Simulation summary

Mg2Cd3HgS6 in Cm, Bi_{S} defect (next to 3 Cd and 1 Mg), 1/18 substitution; DSH (remark: doubtful); computed largest energy gap near the Fermi level: 0.906 eV; computed energy gap between occupied and unoccupied states: 0.906 eV
Ag2GeTe3 in Cmc21; r2SCAN; cell volume per atom: 31.3 Å3/atom
La3Li3Sb4 in I-43d; r2SCAN; me*: 0.36 m_0
Pt3In2 in P63/mmc, Be_{Pt} defect, 1/24 substitution; PET-MAD-S 1.6 (machine-learned potential); ΔE_sub: 0.31 eV
Hf3ZrRh2 in P4mm, Ti_{Hf} defect (next to 5 Hf, 4 Rh and 4 Zr), 1/12 substitution; PBEsol; electronic density of states near the Fermi level (within about 0.4 eV): 0.784 states/eV per atom
HfIr2In in I4/mmm, V_{Hf}× defect, 32 atoms per supercell, pure elements as reference; r2SCAN; defect formation enthalpy ΔHf: 4.79 eV
Ba3SnO in Imma, S_{O} defect, 1/6 substitution; r2SCAN; a-axis length: 7.829 Å; cell parameter along the b axis: 11.11 Å; unit-cell edge length c: 7.885 Å; average nearest-neighbor distance at the 6-coordinate dopant site: 3.003 Å; lattice volume change on a per-atom basis: 4.690 %
Cs3AuGe4 in Pmmn, (100) face, slab thickness = 10.7 Å; vdW-DF3-opt1 (remark: doubtful: it includes the strain energy of another functional's geometry); surface formation energy: 0.36 J m⁻²
LaTiPO in P4/nmm, Zr_{La} defect, 1/8 substitution; r2SCAN; a-axis length: 4.054 Å; unit-cell edge length c: 8.885 Å; average nearest-neighbor distance at the 4-coordinate dopant site: 2.072 Å; lattice volume change on a per-atom basis: -3.306 %
Mg2Cd2S3Se in P4/mmm; HSE06; cell volume per atom: 19.8 Å3/atom
HfZrS2Se2 in Cm, 2D sheet, 3L; HSE06+D3; mean nearest-neighbor separation: 2.578 Å; geometric thickness (center to center of the outermost atoms): 15.55 Å; mean interlayer d-spacing: 6.157 Å
RhCu5 in R32, V_{Cu}× defect (next to 10 Cu and 2 Rh), copper-rich, 24 atoms/cell; HSE06 (remark: doubtful: it includes the strain energy of another functional's geometry); defect formation enthalpy ΔHf: 1.01 eV
rock-salt YS in Fm-3m; SCAN; electronic density of states near the Fermi level (within about 0.4 eV): 0.422 states/eV per atom
Hf4Zr4CN7 in Cm, V_{Zr}× defect (site 2 of 4), 48-atom supercell; HISS; electronic density of states near the Fermi level (within about 0.4 eV): 0.207 states/eV per atom
Fr2MoOCl5 in I4mm, (100) surface, 3.6 Å film; BEEF-vdW; net magnetic moment μ: 0.11 μ_B/atom
Ti2NbRu6Al3 in C2/m, V_{Ru}× defect (next to 4 Al, 2 Nb and 2 Ti), 24-atom supercell; r2SCAN+rVV10; electronic density of states near the Fermi level (within about 0.4 eV): 0.616 states/eV per atom
SrRhPdP2 in I-4m2, In substituting for Pd, 1 in 5; r2SCAN+SOC (remark: doubtful: it includes the strain energy of another functional's geometry); ΔE_sub: 1.80 eV
NiZnAl4 in I41/amd; PBEsol; lowest optical phonon frequency at Γ (imaginary shown as negative): 143.0 cm-1
InGa4As2Sb3 in R3m, (11-20) surface, 6.4 Å film; r2SCAN; CBM depth below vacuum: 4.55 eV
Mg12In3Ga in P4/mmm, Au_{Mg} defect (site 4 of 5), 1/48 substitution; rev-vdW-DF2; electronic density of states near the Fermi level (within about 0.4 eV): 0.385 states/eV per atom
La2NiGa6 in Fm-3m, (110) face, slab thickness = 6.2 Å; LDA (remark: doubtful: it includes the strain energy of another functional's geometry); surface formation energy: 1.27 J m⁻²
BaMgBiH in P4/nmm; LDA (remark: doubtful: it includes the strain energy of another functional's geometry); ΔEf: -0.71 eV/atom
Sn3Si5 in Fmm2, As_{Si} defect (site 3 of 3), 1/20 substitution; HSE06; computed largest energy gap near the Fermi level: 0.378 eV; computed energy gap between occupied and unoccupied states: 0.000 eV
Ni3ZnO7 in R-3, N_{O} defect (next to 3 Ni), 1/28 substitution; RS-DDH; computed largest energy gap near the Fermi level: 1.565 eV; computed energy gap between occupied and unoccupied states: 1.565 eV; total spin moment ms of the cell: 1 Bohr magnetons; max. atomic spin moment ms: 0.596 Bohr magnetons
InGaAlSb3 in Cm, Ga_{In}× defect, 36-atom supercell; GW (G0W0 from r2SCAN); computed largest energy gap near the Fermi level: 0.950 eV; computed energy gap between occupied and unoccupied states: 0.950 eV
Hf2MoPtSi2 in Pmc21, (110) surface, 10.1 Å film; r2SCAN; electronic density of states near the Fermi level (within about 0.2 eV): 0.610 states/eV per atom
V3W in Cmcm, (001) surface, 4.3 Å film; r2SCAN; surface formation energy: 2.91 J m⁻²
BaScCuSe3 in P21/m, (010) face, slab thickness = 4.0 Å; HSE06; mean nearest-neighbor separation: 2.580 Å; separation of the film's two opposite outermost atomic planes: 3.074 Å; minimum interatomic distance: 2.378 Å
V3Pd6Cu2Ag in Cmmm; PET-MAD-S 1.6 (machine-learned potential); ΔEf: -0.20 eV/atom
Mg3CdZn3O7 in Cm, Cd_{Mg}× defect (site 1 of 3), 28 atoms per supercell, pure elements as reference; r2SCAN+rVV10; defect formation enthalpy ΔHf: 3.57 eV
LaNiCuGa in R3m, Au_{Ni} defect, 1/8 substitution; r2SCAN; a-axis length: 4.247 Å; unit-cell edge length c: 14.77 Å; average nearest-neighbor distance at the 7-coordinate dopant site: 2.734 Å; lattice volume change on a per-atom basis: 1.692 %
YCu2Si2 in Fmmm; PBEsol; bulk modulus B0: 129 GPa